{"compound": "ZnSiAsP", "space_group": "No. 24", "method": "derived from AMSET without the carriers' screening of phonons (r²SCAN's bands fitted to HSE06's, with spin-orbit coupling), and from the phonons' Boltzmann equation (r²SCAN)", "peak figure of merit with electrons at 600 K for the lattice scaled from 300 K": 0.2079}
{"compound": "half-Heusler YNiSb", "method": "derived from AMSET without the carriers' screening of phonons (r²SCAN's bands fitted to HSE06's, with spin-orbit coupling), and from the phonons' Boltzmann equation (r²SCAN+rVV10)", "peak figure of merit with electrons at 600 K for the lattice scaled from 300 K": 0.997}
{"compound": "MgCd2Te3", "space_group": "Imm2", "system": "temperature: 600, bands: hse06, carriers: electrons, doping: 19", "method": "derived from AMSET without the carriers' screening of phonons (r²SCAN's bands fitted to HSE06's, with spin-orbit coupling), and from the phonons' Boltzmann equation (r²SCAN+rVV10)", "peak figure of merit with electrons at 600 K for the lattice scaled from 300 K": 0.125}
{"compound": "Cd2ZnSe3", "space_group": "No. 44", "method": "derived from AMSET without the carriers' screening of phonons (r²SCAN's bands fitted to HSE06's, with spin-orbit coupling), and from the phonons' Boltzmann equation (r²SCAN+rVV10)", "peak figure of merit with electrons at 600 K for the lattice scaled from 300 K": 0.104}
{"compound": "Al2Te2Se", "space_group": "No. 9", "system": "temperature: 600, bands: hse06, carriers: electrons, doping: 19", "method": "derived from AMSET without the carriers' screening of phonons (r²SCAN's bands fitted to HSE06's, with spin-orbit coupling), and from the phonons' Boltzmann equation (r²SCAN+rVV10)", "peak figure of merit with electrons at 600 K for the lattice scaled from 300 K": 0.67}
{"compound": "Mg2SeS", "space_group": "No. 166", "system": "temperature: 600, bands: hse06, carriers: electrons, doping: 19", "method": "derived from AMSET without the carriers' screening of phonons (r²SCAN's bands fitted to HSE06's, with spin-orbit coupling), and from the phonons' Boltzmann equation (r²SCAN+rVV10)", "peak figure of merit with electrons at 600 K for the lattice scaled from 300 K": 0.135}
{"compound": "MgCd3Te4", "space_group": "No. 38", "method": "derived from AMSET without the carriers' screening of phonons (r²SCAN's bands fitted to HSE06's, with spin-orbit coupling), and from the phonons' Boltzmann equation (r²SCAN+rVV10)", "peak figure of merit with electrons at 600 K for the lattice scaled from 300 K": 0.142}
{"compound": "ZnIn2SnP4", "space_group": "No. 121", "method": "derived from AMSET without the carriers' screening of phonons (r²SCAN's bands fitted to HSE06's, with spin-orbit coupling), and from the phonons' Boltzmann equation (r²SCAN)", "peak figure of merit with electrons at 600 K for the lattice scaled from 300 K": 0.0334}
{"compound": "Bi2MgTe4", "space_group": "No. 166", "method": "derived from AMSET without the carriers' screening of phonons (r²SCAN's bands fitted to HSE06's, with spin-orbit coupling), and from the phonons' Boltzmann equation (r²SCAN+rVV10)", "peak figure of merit with electrons at 600 K for the lattice scaled from 300 K": 0.285}
{"compound": "CuZn3InS5", "space_group": "No. 1", "method": "derived from AMSET without the carriers' screening of phonons (r²SCAN's bands fitted to HSE06's, with spin-orbit coupling), and from the phonons' Boltzmann equation (r²SCAN)", "peak figure of merit with electrons at 600 K for the lattice scaled from 300 K": 0.046}
{"compound": "AgZnInS3", "space_group": "No. 8", "method": "derived from AMSET without the carriers' screening of phonons (r²SCAN's bands fitted to HSE06's, with spin-orbit coupling), and from the phonons' Boltzmann equation (r²SCAN+rVV10)", "peak figure of merit with electrons at 600 K for the lattice scaled from 300 K": 0.256}
{"compound": "CdZn4Te5", "space_group": "No. 82", "system": "temperature: 300", "method": "derived from AMSET without the carriers' screening of phonons (r²SCAN's bands fitted to HSE06's, with spin-orbit coupling), and from the phonons' Boltzmann equation (r²SCAN)", "peak figure of merit with electrons at 600 K for the lattice scaled from 300 K": 0.080}